* c-In₂O₃, point defect Be_In, defect charge +1, spin quantum number 1, In lattice site coordinated to 6 O, ⟨d⟩ = 2.19 Å, point symmetry approx. C1: PBEsol on HSE06 geometries (remark: a lower, rearranged state exists) N↑ − N↓ summed over all Be atoms 0.00 electrons, N↑ − N↓ summed over all In atoms -0.04 electrons, N↑ − N↓ summed over all O atoms 2.04 electrons